{"compound": "pyrochlore lanthanum dititanate", "system": "+1.5% uniaxial strain along [110], other dimensions held", "method": "r2SCAN meta-GGA", "energy difference ΔE with respect to the unstrained lattice [meV/atom]": 2.498, "uniaxial tensile stress (negative in compression) [GPa]": 4.513}
{"compound": "V3TiS4Se4", "space_group": "P-6m2", "method": "PBE+D3(BJ)", "density ρ [g/cm^3]": 4.864, "average nearest-neighbor distance [Å]": 2.423, "unit cell dimension a [Å]": 3.259, "lattice parameter c [Å]": 23.93, "mean distance d_avg of the 6 nearest atoms from the Ti site [Å]": 2.416}
{"compound": "rhombohedral AuCuO2", "space_group": "#166", "system": "at 6 GPa", "method": "DFT (PBE)", "unit cell dimension a [Å]": 2.991, "lattice parameter c [Å]": 18.20, "density ρ [g/cm^3]": 10.33, "average nearest-neighbor distance [Å]": 2.007}
{"compound": "RuCu2", "space_group": "Fm-3m", "method": "PET-OMat-S (machine-learned potential)", "remark": "without LO-TO splitting", "top zone-centre optical mode [cm⁻¹]": 210}
{"compound": "hexagonal Cl2IK3", "space_group": "#187", "system": "on the lattice of Tl3Cl2I", "method": "DFT (PBE)", "calculated smallest valence-to-conduction band gap at the same k-point [eV]": 3.367}
{"compound": "Al2TeSe", "space_group": "P-6m2", "system": "+4.5% shear strain between [11-20] and [0001]", "method": "PBEsol+D3", "calculated smallest valence-to-conduction band gap at the same k-point [eV]": 1.047}
{"compound": "GeSb2Te4", "system": "sheet, on the lattice of SnSb2Te4", "method": "RPBE", "ionisation energy [eV]": 4.82}
{"compound": "orthorhombic Cl2HgO2Ti", "space_group": "#25", "method": "PBEsol0", "calculated VBM–CBM gap [eV]": 3.77}
{"compound": "monoclinic O4SiSn", "space_group": "#3", "method": "SevenNet-0+D3(BJ) (machine-learned potential)", "average volume per atom [A^3/atom]": 14.4}
{"compound": "orthorhombic CaF4Mg", "space_group": "#31", "method": "PET-MAD-S 1.6 (machine-learned potential)", "heat of formation [eV per atom]": -3.94}
{"compound": "tetragonal MgMoO6Pb2", "space_group": "#87", "method": "DFT (PBE)", "min. optical phonon freq. at Γ (imag. as negative) [cm⁻¹]": -65.39, "average ε∞": 7.155, "isotropically averaged refractive index n(λ → ∞)": 2.675, "birefringence (ne − no)": 0.015}
{"compound": "trigonal CdHgSTe", "space_group": "#156", "system": "+2% biaxial strain in the (0001) plane", "method": "Stillinger-Weber (force field)", "energy difference ΔE with respect to the unstrained lattice [meV/atom]": 6.670, "mean in-plane stress σ∥ (positive = tensile) [GPa]": 1.835}
{"compound": "CsSnI2Br", "space_group": "Imma", "system": "Imma order", "method": "DFT (PBEsol)", "average volume per atom [A^3/atom]": 43.4}
{"compound": "orthorhombic AsNbPTa", "space_group": "#44", "system": "+4.5% shear strain between [001] and [010]", "method": "PET-OMat-S (machine-learned potential)", "energy difference ΔE with respect to the unstrained lattice [meV/atom]": 11.72, "shear stress [GPa]": 4.942}
{"compound": "rhombohedral CNNbTa", "space_group": "#160", "method": "DFT (PBEsol)", "average volume per atom [A^3/atom]": 10.8}
{"compound": "tetragonal BiLa2O6Ti", "space_group": "#123", "method": "DFT (PBEsol)", "heat of formation [eV per atom]": -2.37}
{"compound": "tetragonal sodium bismuth sulfide (NaBiS2)", "space_group": "#123", "system": "at 3 GPa", "method": "r2SCAN meta-GGA", "relative change in volume ΔV/V0 [%]": -4.284}
{"compound": "triclinic Ag2FO2V", "space_group": "#2", "method": "PBE+U", "average volume per atom [A^3/atom]": 14.0}
{"compound": "rhombohedral Ga3NO3", "space_group": "#166", "system": "+2% uniaxial strain along [11-20]", "method": "DFT (PBE)", "calculated VBM–CBM gap [eV]": 1.55}
{"compound": "orthorhombic AuI2K5O2", "space_group": "#55", "system": "at 4 GPa", "method": "PBE0", "calculated VBM–CBM gap [eV]": 4.68}
{"compound": "beta-Sn3N4", "space_group": "P63/m", "method": "PBE0@PBE", "calculated smallest valence-to-conduction band gap at the same k-point [eV]": 2.008, "expt.": "Sn3N4 (γ, spinel, Fd-3m): band gap = 1.6 eV (direct, approximate)"}
{"compound": "trigonal Hf2O9SnSr3", "space_group": "#164", "method": "MACE-MPA-0 (machine-learned potential)", "min. optical phonon freq. at Γ (imag. as negative) [cm⁻¹]": -107.0}
{"compound": "orthorhombic Ni3Pd", "space_group": "#65", "system": "-3.6% biaxial strain in the (100) plane", "method": "MEAM (force field)", "average volume per atom [A^3/atom]": 11.7}
{"compound": "monoclinic AgCu7O4", "space_group": "#10", "method": "DFT (PBEsol)", "shortest Cu–neighbor distance in the first coordination shell [Å]": 1.826, "distance from Cu to its farthest first-shell neighbor [Å]": 1.849}